- Zr₅Co₄Cu (P4/mmm): SG4 elastic constant C33 220.4 GPa, elastic constant C44 35.90 GPa, Poisson's ratio (Hill average) 0.383, longitudinal speed of sound in a polycrystal 5.115 km/s, transverse speed of sound in a polycrystal 2.225 km/s, elastic Debye temperature 298.6 K
- Ba₄SiGe (R3̄m): r²SCAN elastic constant C33 32.80 GPa, elastic constant C44 16.30 GPa, Poisson's ratio (Hill average) 0.278, longitudinal speed of sound in a polycrystal 3.003 km/s, transverse speed of sound in a polycrystal 1.664 km/s, elastic Debye temperature 157.9 K
- Sr2Zn2GeSn (P-6m2): r²SCAN elastic constant C33 58.26 GPa, elastic constant C44 31.54 GPa, Poisson's ratio (Hill average) 0.204, longitudinal speed of sound in a polycrystal 4.210 km/s, transverse speed of sound in a polycrystal 2.568 km/s, elastic Debye temperature 283.5 K
- CaAl2S4 (I422): GGA-PBEsol elastic constant C33 147.7 GPa, elastic constant C44 26.47 GPa, Poisson's ratio (Hill average) 0.253, longitudinal speed of sound in a polycrystal 5.611 km/s, transverse speed of sound in a polycrystal 3.225 km/s, elastic Debye temperature 385.7 K
- Y₂InC (R3̄m): GGA-PBEsol elastic constant C33 130.5 GPa, elastic constant C44 27.38 GPa, Drude plasma energy (mean over directions) 3.228 eV, Drude plasma energy (in the basal plane) 3.593 eV, Drude plasma energy (along c) 2.333 eV, resistivity times mean free path, ρλ (mean over directions) 19.72 10⁻¹⁶ Ω m²
- Cd₄SnSe₅ (I4/mmm): GGA-PBEsol elastic constant C33 121.9 GPa, elastic constant C44 24.78 GPa, Poisson's ratio (Hill average) 0.319, longitudinal speed of sound in a polycrystal 3.860 km/s, transverse speed of sound in a polycrystal 1.989 km/s, elastic Debye temperature 233.1 K
- Y₄AgGa (P4/mmm): GGA-PBEsol elastic constant C33 77.70 GPa, elastic constant C44 41.51 GPa, Drude plasma energy (mean over directions) 2.852 eV, Drude plasma energy (in the basal plane) 3.259 eV, Drude plasma energy (along c) 1.779 eV, resistivity times mean free path, ρλ (mean over directions) 15.18 10⁻¹⁶ Ω m²
- VFe4AlSi2 (R-3m): GGA-PBEsol elastic constant C33 462.6 GPa, elastic constant C44 158.0 GPa, Poisson's ratio (Hill average) 0.244, longitudinal speed of sound in a polycrystal 8.198 km/s, transverse speed of sound in a polycrystal 4.773 km/s, elastic Debye temperature 716.9 K
- La₂GaNiB₂N₂ (P4̄m2): HSE elastic constant C33 287.1 GPa, elastic constant C44 80.87 GPa, Poisson's ratio (Hill average) 0.263, longitudinal speed of sound in a polycrystal 6.120 km/s, transverse speed of sound in a polycrystal 3.471 km/s, elastic Debye temperature 481.9 K
- LiCuInGaTe4 (I-4): GGA-PBEsol elastic constant C33 57.15 GPa, elastic constant C44 19.35 GPa, highest zone-centre vibration of the computed cell 373.0 cm⁻¹, energy of mixing from Cu2InGaTe4 and Li2InGaTe4 in the I-4 structure 9.141 meV/atom, Poisson's ratio (Hill average) 0.316, longitudinal speed of sound in a polycrystal 3.347 km/s
- Hf₃Ta₂NbC₆ (P3̄m1): GGA-PBEsol elastic constant C33 538.2 GPa, elastic constant C44 239.2 GPa, Poisson's ratio (Hill average) 0.205, longitudinal speed of sound in a polycrystal 6.748 km/s, transverse speed of sound in a polycrystal 4.109 km/s, elastic Debye temperature 598.1 K
- BaMgS₂O₈ (P3̄m1): GGA-PBEsol elastic constant C33 87.25 GPa, elastic constant C44 38.01 GPa, Poisson's ratio (Hill average) 0.266, longitudinal speed of sound in a polycrystal 5.830 km/s, transverse speed of sound in a polycrystal 3.293 km/s, elastic Debye temperature 452.6 K
- Mg₄Nb₂O₉ (P6₃/m): GGA-PBEsol elastic constant C33 176.2 GPa, elastic constant C44 49.70 GPa, Poisson's ratio (Hill average) 0.281, longitudinal speed of sound in a polycrystal 7.067 km/s, transverse speed of sound in a polycrystal 3.903 km/s, elastic Debye temperature 581.3 K
- NbWSi2C4 (P3m1): GGA-PBEsol elastic constant C33 466.0 GPa, elastic constant C44 15.40 GPa, Poisson's ratio (Hill average) 0.382
- SrAl₂PtPb (I4mm): HSE elastic constant C33 106.9 GPa, elastic constant C44 35.15 GPa, Poisson's ratio (Hill average) 0.290, longitudinal speed of sound in a polycrystal 3.844 km/s, transverse speed of sound in a polycrystal 2.091 km/s, elastic Debye temperature 244.8 K
- ScNi (R3̄m): GGA-PBEsol elastic constant C33 188.3 GPa, elastic constant C44 49.00 GPa, Poisson's ratio (Hill average) 0.316, longitudinal speed of sound in a polycrystal 5.748 km/s, transverse speed of sound in a polycrystal 2.984 km/s, elastic Debye temperature 401.1 K